Computed values

PdSn$_6$Bi$_2$ (space group P31m, #157) by LDA → density of states N(E) averaged over approximately E$_F$ ± 0.4 eV 0.449 states/eV per atom